Simulation summary

* Y2Al2Ge3 [C2/m], (311) facet: r²SCAN vacuum work function 3.94 eV
* Ti2NbO6 [P42/mnm], (110) facet: r²SCAN vacuum work function 4.70 eV
* Ta4C3 [C2/m], (201) facet: r²SCAN vacuum work function 3.74 eV
* eta carbide (Fe2C), (101) facet: r2SCAN+rVV10 vacuum work function 4.34 eV
* La2Ni2Ag [Cmmm], (041) facet, no spin: r²SCAN vacuum work function 2.69 eV
* Ag3In2 [P-3m1], (0001) facet: r²SCAN vacuum work function 4.26 eV
* TlAs [C2/m], (201) surface: r²SCAN vacuum work function 3.75 eV
* CaZr2Ir2 [I4/mmm], (001) facet: r²SCAN vacuum work function 2.21 eV
* Ti2Ni2In [P42/mnm], (101) facet, no spin: r²SCAN vacuum work function 4.08 eV
* HfMoGe [Pnma], (112) facet: r2SCAN+rVV10 vacuum work function 4.32 eV
* Ba3Cu4As4 [C2/m], (30-1) facet: r²SCAN vacuum work function 1.65 eV
* Heusler Ru2FeSi, (110) facet: GGA-PBEsol vacuum work function 4.89 eV
* Sc4IrIn3 [P4/mmm], (103) facet: r2SCAN+rVV10 vacuum work function 3.82 eV
* Pt4Au5 [I4/mmm], (411) surface: r2SCAN+rVV10 vacuum work function 5.49 eV
* Li4MgHg3 [Immm], (101) surface: r²SCAN vacuum work function 3.14 eV
* SrZnGe [P-6m2], (0001) facet: r²SCAN vacuum work function 1.59 eV
* Dy4GaS2 [Cmcm], (023) surface: r²SCAN vacuum work function 3.04 eV
* Zr8C2N3 [C2/m], (310) facet: r²SCAN vacuum work function 3.32 eV
* Sm2Dy3Ge4 [P21/c], (100) facet: r²SCAN vacuum work function 4.51 eV
* Au2ZnAl2 [Pmmn], (012) facet: r²SCAN vacuum work function 4.31 eV
* PbTe2 [I4/mcm], (112) facet: r2SCAN+rVV10 vacuum work function 4.33 eV
* TaNb [Cmmm], (010) facet: r²SCAN vacuum work function 4.70 eV
* Ba5GeBr5 [C2/m], (010) facet: r²SCAN vacuum work function 1.61 eV
* bismuth (Bi) [C2/m], (001) facet: r2SCAN+rVV10 vacuum work function 4.04 eV [expt.: Bi (R-3m): work function 4.4 eV (average over several experimental determinations)]
* Hf2Ge [I4/mcm], (332) facet: r²SCAN vacuum work function 4.11 eV
* Ta2Mo [I4/mmm], (001) facet: r²SCAN vacuum work function 3.93 eV
* YAu6Si2 [P4/mmm], (102) facet: r²SCAN vacuum work function 4.57 eV
* Rh2HfSi [Cmcm], (131) facet: r²SCAN vacuum work function 4.25 eV
* BaAgIn6 [P4/mmm], (102) facet: r²SCAN vacuum work function 3.93 eV
* Ag7Al3 [C2/m], (11-1) facet: r²SCAN vacuum work function 4.40 eV
* Sc5MgIn3 [P63/mcm], (0001) facet: r²SCAN vacuum work function 3.15 eV
* MoNiP [P-62m], (20-21) facet, no spin: r²SCAN vacuum work function 4.46 eV